Calculated properties

Within LAK + Landauer transport, interstitial N at the Σ3 (111)[11̄0] STGB in CsCl-structured NiAl (solute concentration per unit boundary area: 1.76 nm⁻²) (remark: the same calculation in r2SCAN missed its lab check on pure metals' clean boundaries; may not be converged) is found to have a change in specific resistance relative to the clean grain boundary of 0.173 fΩ m², a resistance-area product of 0.891 fΩ m², an average electron reflection coefficient of 49.0 % and an areal Landauer conductance of 0.5500 ×10¹⁵ S/m².

Al substituting for Cu at the (101)[010] symmetric tilt grain boundary in θ-CuAl2 (1.08 solute atoms per nm²) was studied in r2SCAN + Landauer transport (remark: this method missed its lab check on pure metals' clean boundaries; a lower structure of the clean boundary exists; the solute hardly binds there; the solute's site lies off the boundary plane; may not be converged), where its change in specific resistance relative to the clean grain boundary equals 0.034 fΩ m², its resistance-area product equals 0.703 fΩ m², its average electron reflection coefficient equals 40.7 % and its areal Landauer conductance equals 0.5789 ×10¹⁵ S/m².

Within LAK + Landauer transport, Sn on the Si site at the Σ11 (113)[11̄0] symmetric tilt grain boundary of fluorite-structured CoSi₂ (solute concentration per unit boundary area: 1.07 nm⁻²) (remark: the same calculation in r2SCAN missed its lab check on pure metals' clean boundaries; may not be converged) is found to have a change in specific resistance relative to the clean grain boundary of -0.030 fΩ m², a resistance-area product of 2.03 fΩ m², an average electron reflection coefficient of 61.7 % and an areal Landauer conductance of 0.3042 ×10¹⁵ S/m².

Mo at the (10-12)[1-210] symmetric tilt grain boundary in hcp Ru (substituting for Ru, 2.92 solute atoms per nm²) was studied in LAK + Landauer transport (remark: the same calculation in r2SCAN missed its lab check on pure metals' clean boundaries; may not be converged), where its change in specific resistance relative to the clean grain boundary equals -0.006 fΩ m², its resistance-area product equals 0.544 fΩ m², its average electron reflection coefficient equals 48.7 % and its areal Landauer conductance equals 0.8950 ×10¹⁵ S/m².

Within r2SCAN + Landauer transport, C solutes at the symmetric Σ11 (332)[11̄0] tilt boundary in fcc Cu (interstitial solute, 3.34×10¹⁴ atoms/cm²) (remark: this method missed its lab check on pure metals' clean boundaries; may not be converged) is found to have a change in specific resistance relative to the clean grain boundary of 0.188 fΩ m², a resistance-area product of 0.371 fΩ m², an average electron reflection coefficient of 29.4 % and an areal Landauer conductance of 0.7926 ×10¹⁵ S/m².

the bcc-Mo Σ11[11̄0](332) STGB with P impurities (interstitial solute, 1.07×10¹⁴ atoms/cm²) was studied in r2SCAN + Landauer transport (remark: this method missed its lab check on pure metals' clean boundaries; may not be converged), where its change in specific resistance relative to the clean grain boundary equals 0.020 fΩ m², its resistance-area product equals 0.934 fΩ m², its average electron reflection coefficient equals 52.9 % and its areal Landauer conductance equals 0.5665 ×10¹⁵ S/m².

B solutes at the symmetric Σ11 (113)[11̄0] tilt boundary in fcc Ir (interstitial solute, 2.72×10¹⁴ atoms/cm²) was studied in PBEsol + Landauer transport (remark: the same calculation in r2SCAN missed its lab check on pure metals' clean boundaries; may not be converged), where its change in specific resistance relative to the clean grain boundary equals 0.006 fΩ m², its resistance-area product equals 0.284 fΩ m², its average electron reflection coefficient equals 36.8 % and its areal Landauer conductance equals 1.296 ×10¹⁵ S/m².

Within PBEsol + Landauer transport, B incorporated interstitially at a (011) twin boundary (TB) in MnP-type NiSi (solute concentration per unit boundary area: 3.01 nm⁻²) (remark: the same calculation in r2SCAN missed its lab check on pure metals' clean boundaries; may not be converged) is found to have a change in specific resistance relative to the clean grain boundary of 0.56 fΩ m², a resistance-area product of 2.34 fΩ m², an average electron reflection coefficient of 57.2 % and an areal Landauer conductance of 0.2441 ×10¹⁵ S/m².

Σ5 (310)[001] symmetric tilt grain boundary of Cu3Au-type Al₃Sc with substitutional Ti on Sc sites (solute concentration per unit boundary area: 1.89 nm⁻²) was studied in r2SCAN + Landauer transport (remark: this method missed its lab check on pure metals' clean boundaries; may not be converged), where its change in specific resistance relative to the clean grain boundary equals -0.050 fΩ m², its resistance-area product equals 1.74 fΩ m², its average electron reflection coefficient equals 50.1 % and its areal Landauer conductance equals 0.2886 ×10¹⁵ S/m².

O at the Σ11 (113)[1-10] symmetric tilt grain boundary in fcc Rh (interstitial, 1.19 solute atoms per nm²) was studied in PBEsol + Landauer transport (remark: the same calculation in r2SCAN missed its lab check on pure metals' clean boundaries; may not be converged), where its change in specific resistance relative to the clean grain boundary equals 0.044 fΩ m², its resistance-area product equals 0.245 fΩ m², its average electron reflection coefficient equals 36.6 % and its areal Landauer conductance equals 1.490 ×10¹⁵ S/m².

substitutional Co on Al sites at the Σ3 (112)[11̄0] STGB in CsCl-structured RuAl (solute concentration per unit boundary area: 4.59 nm⁻²) was studied in r2SCAN + Landauer transport (remark: this method missed its lab check on pure metals' clean boundaries; what a magnetic solute adds depends strongly on the functional; may not be converged), where its change in specific resistance relative to the clean grain boundary equals 0.447 fΩ m², its resistance-area product equals 1.10 fΩ m², its average electron reflection coefficient equals 60.1 % and its areal Landauer conductance equals 0.5452 ×10¹⁵ S/m².

Within r2SCAN + Landauer transport, C substituting for Si at the (011) twin boundary in C54 TiSi₂ (3.53 solutes/nm², a < b < c setting) (remark: this method missed its lab check on pure metals' clean boundaries) is found to have a change in specific resistance relative to the clean grain boundary of 0.174 fΩ m², a resistance-area product of 0.997 fΩ m², an average electron reflection coefficient of 37.9 % and an areal Landauer conductance of 0.3801 ×10¹⁵ S/m².